Computed values

r2SCAN+rVV10 with HSE06 band edges run on AlN(10-10) with a V₂C(010) overlayer (remark: this method failed a lab check: a barrier's change between two metals on one substrate) finished: electron barrier = 2.06 eV, hole barrier = 3.58 eV
r²SCAN run on RaLaFe₂O₅ (space group Pmm2, no. 25) finished: formation energy = -2.5 eV per atom
r²SCAN run on interface between PtSr and Al₂O₃ (remark: a learned potential made the glass) finished: work function of the parted electrode = 2.50 eV, unrelaxed work of separation = 1.95 J/m²
r2SCAN with hybrid band edges run on amorphous Sc2Si2O7 on GaN (remark: a learned potential made the glass; this method failed a lab check: barrier for electrons) finished: electron barrier = 2.73 eV
r2SCAN+rVV10 run on ZnTe(100)/PbZrO₃(001) stack finished: work of separation = 1.01 J/m², shortest distance across = 1.92 Å, interface dipole = 0.852 eV
a dielectric-dependent hybrid + SOC run on PbTiO3/NaSbO3 on La0.5Y0.5GaO3(001) finished: hole barrier from the first layer into the second = 2.27 eV, theoretical first layer's gap = 2.26 eV, theoretical second layer's gap = 3.75 eV
r2SCAN+rVV10 with HSE06 band edges run on monoclinic Ga₂O₃(100) with a Sn(100) overlayer (remark: this method failed a lab check: a barrier's change between two metals on one substrate) finished: electron barrier = 0.151 eV, hole barrier = 4.02 eV
r2SCAN+rVV10 run on Pd(001) on top of Sr-ended SrHfO₃(101) (orthorhombic perovskite type) (remark: this method failed a lab check: a work of adhesion's change between two substrates) finished: work of separation = 1.30 J/m², work of adhesion (at most twice the metal's surface energy) = 1.30 J/m², contact angle = 112 degrees
r2SCAN+rVV10 run on Au(111)/Ta₂Se(001) stack, coincidence cell 2 finished: work of separation = 0.812 J/m², shortest distance across = 2.84 Å, contact potential = 1.51 eV
r²SCAN run on Ti₈Ga₄N (space group P4/mmm, no. 123), face: (0 0 1) finished: share of the equilibrium shape on {001} = 18 %
r2SCAN+rVV10 with HSE06 band edges run on film of MgO₂H₂(0001) on SrMg₂Sb₂(0001) finished: valence offset (film less substrate) = -4.43 eV, conduction offset (film less substrate) = 0.822 eV
r2SCAN+rVV10 run on Fm-3m Au(111) on Pmmn Ag3Sn(100) finished: work of separation = 2.32 J/m², shortest distance across = 2.84 Å, contact potential = 0.507 eV
r2SCAN+rVV10 with HSE06 band edges run on PtO2 on SnS2 finished: electron barrier from the lower sheet into the upper = 0.190 eV
r2SCAN+rVV10 with HSE06 band edges run on MgO(100) with a TiAl₃(001) overlayer (remark: this method failed a lab check: a barrier's change between two metals on one substrate) finished: electron barrier = 2.82 eV, hole barrier = 3.87 eV
r2SCAN+rVV10 run on Ru(10-10)/SnF₄(001) stack finished: shortest distance across = 2.14 Å, interface dipole = -2.15 eV
r2SCAN+rVV10 run on SnS₂(0001)/Tm₂O₂S(0001) stack, coincidence cell 2 finished: work of separation = 0.300 J/m², shortest distance across = 3.04 Å, interface dipole = -0.0144 eV
r2SCAN+rVV10 run on LiI(100)/InGaAs₂(100) [zincblende (110)] stack, coincidence cell 3 finished: work of separation = 0.217 J/m², shortest distance across = 2.77 Å, interface dipole = -0.372 eV
r2SCAN+rVV10 run on SrSn(001)/KCl(100) stack (remark: this method failed a lab check: work of separation) finished: work of separation = 0.293 J/m²
r²SCAN run on Zn₄TeS₃ (space group I-42m, no. 121) finished: net magnetic moment = 0.0 μB per atom
r²SCAN run on Ti2AlSi2 (space group Pmmn) finished: theoretical band gap = 0.0 eV
r2SCAN+rVV10 with HSE06 band edges run on film of NaI(100) on Cu₂CdSnTe₄(001) finished: valence offset (film less substrate) = -1.86 eV, conduction offset (film less substrate) = 2.10 eV
r2SCAN+rVV10 run on BiOCl(001)/AuBr(001) stack finished: work of separation = 0.181 J/m², shortest distance across = 3.38 Å, interface dipole = 0.00242 eV
r2SCAN+rVV10 run on Mo₂C(010)/TiO₂(110) (P4₂/mnm) stack, coincidence cell 2 (remark: this method failed a lab check: work of separation) finished: work of separation = 2.05 J/m²
r2SCAN+rVV10 run on ZrTe₃(001)/MgO(100) stack (remark: this method failed a lab check: work of separation) finished: work of separation = 0.378 J/m²
r2SCAN+rVV10 with HSE06 band edges run on film of GaP(110) on cubic LaAlO₃(110), coincidence cell 2 finished: valence offset (film less substrate) = 3.20 eV, conduction offset (film less substrate) = 0.544 eV
r2SCAN+rVV10 run on SnO₂(110)/Ag₂GeS₃(110) stack, coincidence cell 2 finished: work of separation = 1.06 J/m², shortest distance across = 1.87 Å, interface dipole = 0.223 eV
HSE06 + SOC run on In₀.₁₂₅Ga₀.₈₇₅N–Al₀.₅Ga₀.₅N heterointerface, strained to GaN (10−10) finished: electron barrier from the first layer into the second = 0.789 eV, theoretical first layer's gap = 2.77 eV, theoretical second layer's gap = 3.98 eV
r2SCAN+rVV10 run on Re(0001) on top of WO₃(−101) (monoclinic tungsten trioxide type) (remark: this method failed a lab check: a work of adhesion's change between two substrates) finished: work of separation = 1.10 J/m², work of adhesion (at most twice the metal's surface energy) = 1.10 J/m², contact angle = 131 degrees
r2SCAN+rVV10 run on V(110) on top of Ti₂N(111) (anti-rutile type) finished: work of separation = 3.94 J/m², work of adhesion (at most twice the metal's surface energy) = 3.94 J/m², contact angle = 69.7 degrees, spacing = 1.18 Å
r2SCAN+rVV10 run on cubic NbN(100)/PdGa(100) stack finished: work of separation = 1.56 J/m², shortest distance across = 2.66 Å, contact potential = -1.62 eV
r2SCAN+rVV10 run on LaSn₃(110)/LiF(100) stack (remark: this method failed a lab check: work of separation) finished: work of separation = 0.353 J/m²
r2SCAN+rVV10 with HSE06 band edges run on film of Rb₂O(111) on RbHoO₂(10-11), coincidence cell 2 (remark: 4f levels left out) finished: valence offset (film less substrate) = 2.43 eV, conduction offset (film less substrate) = 0.112 eV